Computed values

Crystal  Symmetry  Case  Functional  Remark  Result
tetragonal Ta4N3  No. 139  point defect In_i, rock-salt (B1) derivative with ordered vacancies  PBEsol on r²SCAN geometries  not checked against measurements  In defect formation energy (reference: elemental bulk In) 8.51 eV
the reaction H2O2* → OOH* + H* on Rh(111) precovered with 1.9 (MeCp) per nm²  -  1.57 nm² cell  harmonic transition-state theory on rev-vdW-DF2  this method missed its lab check on clean surfaces' barriers; an adsorbed state may be short-lived  common logarithm of the rate constant of the back reaction in s⁻¹ per site, at 300 °C and unit coverages 6.0
indium zinc oxide (amorphous, 2 In per 1 Zn)  -  O atom (bonded to 4 In; 3.54 Å from the defect) at an O vacancy (charge 0; the missing O was bonded to 4 In; nearest metals In at 1.7 Å, In at 2.4 Å, In at 2.5 Å, In at 2.8 Å and Zn at 3.7 Å)  LAK on r²SCAN geometries  such values missed their lab check; a learned potential made the glass; includes a lasting rearrangement of the glass  ¹⁷O NMR quadrupolar coupling parameter C_Q -2.35 MHz
layered hexagonal GaN co-doped with 16.7 cat% Ca and 8.33 cat% Nb, held flat  -  zero external stress, random alloy modelled by one Ga36Ca8Nb4N48 SQS  HSE06 on r²SCAN+rVV10 geometries  not checked against measurements  energy above the wurtzite phase 333.2 meV per formula unit
Ti(N(CH3)2)2Cl2 adsorbed on Al-terminated Al3Ti(110) precovered with 2.9 N(CH3)2 per nm²  -  1.4 nm² cell  rev-vdW-DF2  the layer rearranges into a higher form than its reference, and a lower one may exist  work-function difference between the surface with and without the adsorbate -0.09 eV; upper end of the adsorbate's harmonic vibrational spectrum 3076 cm-1
reaction Ru(C2H5)Cp(CO)2* → Ru(CH3CH)Cp(CO)2* + H* on CO-precovered Ru(10-15) (8.9 nm⁻²)  -  1.69 nm² of surface per periodic cell  rev-vdW-DF2  this method missed its lab check on clean surfaces' barriers; it binds differently on the clean surface  coverage-induced shift of the transition-state energy from its clean-surface value, both relative to the gas phase 0.56 eV
amorphous Ga2O3  -  O atom (neighbours Ga at 1.89 Å (which has 5 O), Ga at 1.90 Å (4 O), Ga at 1.99 Å (5 O), Ga at 2.10 Å (4 O); 3.97 Å from the defect) at an O vacancy holding one H (charge -1; as H on metal; the missing O was bonded to 3 Ga; nearest metals Ga at 1.6 Å, Ga at 1.9 Å, Ga at 2.1 Å, Ga at 3.2 Å and Ga at 3.4 Å)  HSE06 ΔSCF on r²SCAN geometries  not checked against measurements; a learned potential made the glass; metals trap two of the electrons; without the cell's charged background, about 0.2 eV higher per unit of positive charge  O 1s core-level binding energy shift relative to the O average in the defect-free film 0.68 eV
near-interfacial V_O in an amorphous La2O3/SiO2 bilayer, both layers amorphous  -  6.1 Å into the amorphous La2O3 from interface 1, total charge +2, reaction: H in the O vacancy + H on a nearby anion → the vacancy + H2  HISS + transition-state theory with a kT/h prefactor  one path at one site in one model; not checked against measurements  order of magnitude, log10(k/s⁻¹), of the forward rate with zero-point vibrational energy correction at 125 °C -3.9; order of magnitude, log10(k/s⁻¹), of the forward rate with zero-point vibrational energy correction at 400 °C 3.2
CuBr(110)  -  reaction Cu* + Br* + HCl(g) → Cu vacancy + CuCl(g) + HBr(g) at a top Cu atom (originally bonded to 3 Br), simulation cell with a 1.78 nm² cross-section parallel to the surface  r²SCAN+rVV10  this method missed its lab check on which materials etch; the whole slab distorted, so it may not be the real surface  overall reaction energy, normalised to the number of atoms removed 3.16 eV
nitrogen adatom on NH-precovered molybdenum (321) (12.6 × 10¹⁴ NH per cm²)  -  1.11 nm² of surface per periodic cell  rev-vdW-DF2  -  net atoms-in-molecules (AIM) charge of the adsorbate -1.23 e; work-function difference between the surface with and without the adsorbate 0.19 eV; upper end of the adsorbate's harmonic vibrational spectrum 579 cm-1
4H-SiC  -  complex of a vanadium-for-Si substitution and a F-for-C substitution, 4H polytype, Si(h) and C(k) sites, q = -1, S = 3/2, symmetry ~Cs  HSE06  -  integrated spin density summed over all C sites 0.20 electrons; integrated spin density summed over all F sites 0.07 electrons; integrated spin density summed over all Si sites 0.49 electrons; integrated spin density summed over all V sites 2.24 electrons
Ti3SiC2  P63/mmc  La on Si's site  r2SCAN  -  q_Bader(La) 0.32 e; local magnetic moment on La 0 μ_B; relaxation volume 13.7 Å3; minimum La-Ti distance 2.81 Å; minimum La-Si distance 3.10 Å; minimum La-C distance 3.64 Å
an O vacancy with added H near the interface of amorphous La2O3 on amorphous HfO2  -  0.5 Å into the amorphous HfO2 from interface 1  HSE06  one site in one model; not checked against measurements  energy gain on capture of a free H atom (positive if bound) without change of the charge state +1 3.60 eV; energy gain on capture of a free H atom (positive if bound) without change of the charge state 0 2.88 eV; energy gain on capture of a free H atom (positive if bound) without change of the charge state -1 3.03 eV; binding energy of H relative to a free H atom (positive if bound), Fermi level at the CBM of amorphous La2O3 2.71 eV
gas-phase dissociation RhCp(CO)(thf) → Rh(CO)(thf) + Cp  -  thf: tetrahydrofuran  r²SCAN-D4//ωB97X-D3(BJ)  not checked against measurements  BDE at 0 K 2.90 eV
amorphous InGaZnO4 quenched at 3 K/ps  -  In atom (bonded to 5 O; to 4 O without the defect; 3.42 Å from the defect) at an O vacancy (charge +2; the missing O was bonded to 2 Ga and 2 Zn; nearest metals Ga at 2.1 Å, Zn at 2.2 Å, Zn at 2.3 Å, Ga at 2.4 Å and In at 3.4 Å)  HSE06 on r²SCAN geometries  such values missed their lab check, which had only other elements; a learned potential made the glass  nuclear quadrupole interaction constant C_Q(¹¹⁵In) -265 MHz
Mo substitutional for W at the C11b WSi2 (211) twin boundary  -  lowest-energy site, one solute atom per 0.85 nm²  r2SCAN  -  nearest Si neighbor distance of the Mo solute 2.48 Å; nearest W neighbor distance of the Mo solute 3.19 Å; QTAIM charge of the Mo solute 0.18 e; Voronoi volume VV of solute Mo 13.8 Å3
Si  -  Sn_Si–N_Si pair, total spin moment of 0 μB in the +1 charge state and 1 μB in the 0 charge state  HISS  this method missed its lab check  (+1/0) defect level above the top of the valence band 0.86 eV; (+1/0) defect level below the bottom of the conduction band 0.56 eV
tetragonal Nb4N3  No. 139  point defect F_i, ground-state site, kick-out geometry with F on the N site, F neighbors: 6 Nb and 6 N, matrix N shifted off-lattice  r2SCAN  -  minimum F-Nb distance 2.35 Å; minimum F-N distance 2.93 Å; distance from F to the nearest ideal N lattice site (vacant) 0.11 Å
C_O with added H near the a-Al2O3/a-InGa3Zn2O8 interface  -  in the amorphous InGa3Zn2O8, 1.0 Å away from interface 1  TASK  one site in one model; shallow levels aren't counted; the passivant doesn't stay bonded at the defect; includes a wider rearrangement of the stack; its depth differs with its charge  stable charge state at the VBM of amorphous InGa3Zn2O8 7 e; q at EF = E_CBM of amorphous InGa3Zn2O8 -1 e
cubic Y2O3  No. 206  point defect Fe_Y, charge +1, spin 2, on the Y site with 6 O at a mean 2.28 Å, about Ci symmetry, nucleus: Y with 6 O at 2.23 to 2.33 Å, 4.01 Å from the atom with the most spin, mean of 2 alike  HSE06  hardly checked against measurements for such a metal; the isotropic part lacks core polarization  ⁸⁹Y HFC principal value (smallest in magnitude) -0.28 MHz; ⁸⁹Y HFC principal value (middle in magnitude) -0.37 MHz; largest-magnitude principal component of A(⁸⁹Y) -0.70 MHz
one Br guest atom on suspended monolayer graphene with a V2 vacancy in which the 4 rim carbons are replaced by N  -  where it comes down on the surface  HSE06-D3(BJ) on r²SCAN+rVV10 geometries  -  magnetic moment from the integrated net spin density 1 μ_B
chlorine incorporated in place of oxygen in an amorphous In-Zn-O network (In-to-Zn ratio of 1 to 5)  -  O site with original O–Zn bond lengths of 1.96, 1.99, 2.01 and 2.09 Å, EF at the CBM, referenced to ½Cl2 and ½O2  r2SCAN  a learned potential made the glass; not checked against measurements; one site in one model  formation energy of the defect in the +1 charge state 0.72 eV
surface reaction Al(CH3)2Cl* + CuI* → Al(CH3)2ClI* + Cu* on an Al/Cu-terminated θ-CuAl2(101) slab  -  -  optB88-vdW//rev-vdW-DF2  the same calculation in rev-vdW-DF2 missed its lab check; only an estimate, as no saddle converged; further bonds break past the saddle  ΔE‡ from the separately adsorbed reactants 0.43 eV
amorphous indium gallium zinc oxide with an atomic ratio of In:Ga:Zn = 2:1:3  -  O atom (bonded to 1 In, 1 Ga and 2 Zn; 2.46 Å from the defect) at an O vacancy with one H 2.6 Å away (charge -1; as H on metal; the missing O was bonded to 3 In and 1 Zn; the metals nearest to the vacant site are In at 1.8 Å, Zn at 2.3 Å, In at 2.3 Å, In at 2.6 Å and Zn at 2.8 Å)  HSE06 on r²SCAN geometries  such values missed their lab check; a learned potential made the glass; it may ionize in a larger cell; metals trap two of the electrons, and in HSE06 such forms are almost never as stable as charge +1  ¹⁷O NMR quadrupolar coupling parameter C_Q 3.13 MHz